Calculations on an O atom (bonded to 1 In, 1 Ga and 1 Zn; 3.97 Å from the defect) at an O vacancy holding one H (charge +1; as H on metal; the missing O was bonded to 2 In, 1 Ga and 1 Zn; nearest metals In at 2.0 Å, Zn at 2.1 Å, Ga at 2.2 Å, In at 2.8 Å and Zn at 3.2 Å) in amorphous InGaZnO4 with LAK on r2SCAN geometries (remark: such values missed their lab check; a learned potential made the glass) yield a C_Q(¹⁷O) of 3.97 MHz.